Calculated properties

monoclinic SnVI4 [C2/m] | hybrid DFT (HSE06) | calculated least direct gap 2.57 eV | calculated band gap with spin-orbit coupling 2.51 eV